Calculations on an Al-on-B substitution in orthorhombic tungsten monoboride (on 1 of 14 sublattice sites) with r²SCAN yield an electronic DOS in a window of about ±0.4 eV centered on the Fermi energy of 0.358 states/eV per atom.
With DFT-LDA, we obtain for the (110) surface of MoRuAl (I4mm) (6.2 Å film) a WF of 4.7 eV.
Calculations on Ti5Nb3CN7 (Cm, no. 8) with GGA-PBEsol yield an electronic DOS in a window of about ±0.4 eV centered on the Fermi energy of 0.407 states/eV per atom.
Calculations on a neutral Nb-on-W antisite in Nb2WMo (P4/mmm, no. 123) (32-atom supercell) with HSE yield an electronic DOS in a window of about ±0.4 eV centered on the Fermi energy of 0.622 states/eV per atom.
With r2SCAN+D3(BJ), we obtain for a Br-on-S substitution (site 4 of 4) in Ta2NbWS8 (Pmm2, no. 25) (on 1 of 32 sublattice sites) a unit cell dimension a of 3.290 Å, a cell length b of 12.31 Å, a lattice constant c of 5.710 Å, an average bond length at the dopant site (3 nearest neighbors) of 2.638 Å and a per-atom volume change ΔV/V0 of 0.709 %.
Calculations on a neutral As vacancy (site 1 of 3) in In3Al2As5 (C2/m) (30-atom cell) with HSE yield an electronic DOS in a window of about ±0.4 eV centered on the Fermi energy of 0.269 states/eV per atom.
Calculations on the neutral Zn vacancy in CuZn2P2O8 (P-1, no. 2) (26-atom supercell) with PBEsol+DMFT yield a maximum PM-phase persistent d-shell moment of 0.239 Bohr magnetons and a highest instantaneous on-site magnetic moment of the d electrons of 0.824 Bohr magnetons.
With HSE, we obtain for As substituting for Se (next to 1 Cu and 1 Nb) in KCu2NbSe4 (Pm) (1 in 16) a unit cell dimension a of 5.726 Å, a cell length b of 7.879 Å, a lattice constant c of 10.03 Å, an average bond length at the dopant site (2 nearest neighbors) of 2.421 Å and a per-atom volume change ΔV/V0 of 0.101 %.